Computed values

1. RuC4O4 (Ibam), Li_{Ru}: the study of a defect (r²SCAN+rVV10, against HSE06's band edges, with one trapped carrier's self-interaction removed) defect formation energy at mid-gap under the most favorable growth conditions 5.26 eV
2. LiAlTiO4 (P4322), (110) surface: r²SCAN surface energy γ 1.22 J m-2
3. SrNaAs (P-62m): r²SCAN mass density 3.81 g/cm3, decomposition energy ΔE_d (compound minus competing phases) -75 meV per atom, atomisation energy per atom 2.98 eV per atom
4. HfScB4 (Pmmm): r²SCAN E_surf for the lowest-energy termination of the most easily formed face 2.85 J m-2
5. Mg4NiIn8Sn3As16 (I-4m2): r²SCAN+rVV10 mass density 5.05 g/cm3, decomposition energy ΔE_d (compound minus competing phases) 78 meV per atom, atomisation energy per atom 3.21 eV per atom, total DOS at the Fermi energy 0.14 per eV per atom
6. TiZrC (R3m): r²SCAN net magnetic moment μ 0.00 μ_B/atom
7. (210)-oriented Nb3N surface (Pnma): r²SCAN surface energy γ 2.40 J m-2
8. Ge2Te3 (P-3): r²SCANh calculated E_g (direct) 2.08 eV, calculated electronic band gap E_g with SOC included 1.97 eV, mass density 4.34 g/cm3, decomposition energy ΔE_d (compound minus competing phases) -17 meV per atom
9. HgAg2GeTe2Se2 (C2): an optimally tuned hybrid (PBE-based) tuned fraction of short-range exact exchange 27.4 %, mean-square spread of the Wannier orbital chosen for optimal tuning 3.51 Å²
10. Al2Ni (I4/mmm): r²SCAN G-modulus 77 GPa, Young modulus 192 GPa
11. PbCa2N2 (P42/mbc): r²SCAN V/N 17.9 Å³/atom
12. (111)-oriented GaHf2Sb3 surface (P-4m2): r²SCAN surface energy γ 1.04 J m-2
13. Zr2CsCl9 (P2/c), start: r²SCAN: GW (G0W0@r²SCAN) calculated bandgap energy 6.17 eV
14. 1T-NbTe2: r²SCAN+rVV10 (remark: the magnetic order is undecided) largest site-resolved magnetic moment 0.21 Bohr magnetons, magnetization 0.00 T, spin polarization ratio at the Fermi energy (absolute value) 0.00 %, energy advantage of parallel spin alignment over the best alternative arrangement -2 meV per magnetic atom
15. Cs2KZrOF5 (I4mm): r²SCAN mass density 4.19 g/cm3, decomposition energy ΔE_d (compound minus competing phases) -5 meV per atom, atomisation energy per atom 4.90 eV per atom
16. Mo2CrLiO8 (P-1): r²SCAN+U formation enthalpy -2.11 eV per atom
17. AlGe (F-43m): r²SCAN formation enthalpy 0.26 eV per atom
18. AlTe (P63/mmc): HSE06+D3 calculated bandgap energy 1.12 eV
19. (010)-oriented beta-Ga2Se3 surface (Cc): r²SCAN+rVV10 VBM depth below vacuum 5.64 eV
20. CaZr3N4 (Pm-3m), neutral N vacancy: r²SCAN change in total supercell magnetisation on introducing a vacancy 0.00 Bohr magnetons
21. Pd8Au2Al (C2/m): r²SCAN V/N 15.2 Å³/atom
22. AuNb26 (Im-3m), spin-unpolarized: r²SCAN mass density 8.95 g/cm3, atomisation energy per atom 6.34 eV per atom, total DOS at the Fermi energy 1.203 per eV per atom
23. TaCuGa2 (I4/mmm), (101) surface: r²SCAN (remark: perhaps lowered by a distortion) surface energy γ 0.79 J m-2
24. Mo3B2 (P4/mbm): r²SCAN elongation ratio of the Wulff shape 1, equilibrium morphology flatness 1.04, Wulff area fraction of the main facet family 44 %, mean surface energy of the equilibrium morphology 2.94 J m-2, E_f of a 5 nm nanoparticle -0.136 eV per atom, Wadell sphericity of the Wulff polyhedron 0.95
25. (01-12)-oriented ZnAgLi3 surface (R3m): r²SCAN surface energy γ 0.70 J m-2
26. AgCdBr3 (P21): r²SCAN+D4 V/N 31.2 Å³/atom
27. ordered Mg0.25Hg0.25Cd0.5S (I-42m): an optimally tuned hybrid (PBE-based) tuned fraction of short-range exact exchange 30.8 %, mean-square spread of the Wannier orbital chosen for optimal tuning 2.73 Å²
28. Ce5Zr3O16 (C222), (111) surface: r²SCAN+rVV10 surface energy γ 1.38 J m-2
29. (100)-oriented NbRuO4 surface (I41md): PET-MAD ΔE_ads of undissociated H2O (relaxed and computed with an ML potential) -1.38 eV
30. (10-2)-oriented triclinic Al11Mn4 surface: r²SCAN vacuum work function 4.19 eV
31. ScNaP2S6 (P-31c): HSE06 V/N 25.4 Å³/atom
32. (31-1)-oriented Ni3Fe2 surface (C2/m): r²SCAN vacuum work function 4.91 eV